DFT results

[optB88-vdW] MoO3 [Pm-3m], Nb substituting for Mo, 1 in 8 (remark: doubtful): mean density of states in a window of roughly ±0.4 eV centred on E_F = 0.237 states/eV per atom
[PBEsol] dolomite-type MgCdC₂O₆, Ca atom occupying a Mg lattice site, 1 in 4 (remark: doubtful: it includes the strain energy of another functional's geometry): energy of substitution = -0.69 eV
[HSE06@PBE] AgBiCl₄, freestanding sheet: electron affinity (EA) = 4.24 eV
[HSE03] Mg₄ZnCdO₆ [Cm]: calculated VBM–CBM gap = 3.59 eV
[PBEsol] SnSSe [R3m], neutral Se on the Sn site (site 2 of 2), 24-atom cell, from the pure elements: formation enthalpy = 1.72 eV
[RPBE] ordered W₀.₂₅Mo₀.₇₅N [P-3m1], neutral W vacancy, 32-atom cell, from the pure elements (remark: doubtful: it includes the strain energy of another functional's geometry): formation enthalpy = -1.45 eV
[PET-OMat-S (machine-learned potential)] ordered Zr₀.₇₅Ti₀.₂₅Re₂ [P3m1]: B_0 = 249 GPa
[PBE+D3(BJ)] ordered MoS₀.₅Se₁.₅ [P3m1], In atom occupying a Mo lattice site (next to 6 Se), under -0.75% of biaxial strain in the (0001) plane, 12.5% In (remark: doubtful): net spin magnetic moment per cell = 0.466 μ_B, maximum atom-resolved spin moment = 0.094 μ_B
[r2SCAN] GaAl₅N₆ [P31m], O atom occupying a N lattice site (site 2 of 3), 1 in 18: net spin magnetic moment per cell = 0.999 μ_B, maximum atom-resolved spin moment = 0.283 μ_B
[r2SCAN] NiGe, (001) surface slab, about 9 Å thick (remark: doubtful): mean density of states in a window of roughly ±0.2 eV centred on E_F = 0.438 states/eV per atom
[PBE] InAlAsSb [P3m1] (remark: doubtful: it includes the strain energy of another functional's geometry): ΔH_f = -0.21 eV atom⁻¹
[PBEsol] Ni3In2Bi2 [C2/m], (001) surface, 15.4 Å film: surface energy per unit area = 0.71 J/m²
[RPBE+D3] InAl2As3 [Imm2], (010) surface, 18.7 Å film: electron affinity (EA) = 4.00 eV
[MACE-MPA-0+D3(BJ) (machine-learned potential)] Ba₂F₂BrCl [P4mm], Se atom occupying a Cl lattice site, 1 in 4: energy of substitution = 2.76 eV
[SevenNet-l3i5 (machine-learned potential)] RuCo₃GeSi₃ [R3], Pt atom occupying a Ru lattice site, 1 in 4: energy of substitution = 0.06 eV
[SevenNet-0 (machine-learned potential)] ordered Sn₀.₂₅Ge₀.₇₅ [P6₃mc], neutral Ge vacancy (next to 3 Ge and 1 Sn), 32-atom cell, Sn-rich: formation enthalpy = 0.92 eV
[PBE] Pb3C2Ge [P3m1], (11-20) surface, 8.0 Å film (remark: doubtful: the gap is so narrow that the bands may be crossed or inverted): calculated VBM–CBM gap = 0.09 eV
[PBEsol] (11-20)-oriented TlIn₂P₃ surface [P3m1], 4.2 Å film: electron affinity (EA) = 3.75 eV
[PET-MAD-S 1.6 (machine-learned potential)] ordered Hf₀.₅Ti₀.₅O₂ [I4₁/amd]: V/N = 12.1 A^3/atom
[PBE] (10-11)-oriented AgIn₂ surface [P-3m1], 10.7 Å film: vacuum work function = 3.95 eV
[PBE+D3(BJ)] SnZnTe₂ [R3m], freestanding sheet, 1 layer: ΔH_f = -0.10 eV atom⁻¹
[PBE] Pb₄Hf₂ZrSnO₁₂ [Amm2] (remark: doubtful): reciprocal of the direction-averaged inverse hole effective mass = 0.667 m_e
[LDA] α-CdIn₂Se₄, P atom occupying a Se lattice site, 1 in 16: energy of substitution = 1.97 eV
[PET-OMat-S (machine-learned potential)] (11-20)-oriented ordered Ga₀.₅Al₀.₅Sb surface [R3m], 11.0 Å film: surface energy per unit area = 0.50 J/m²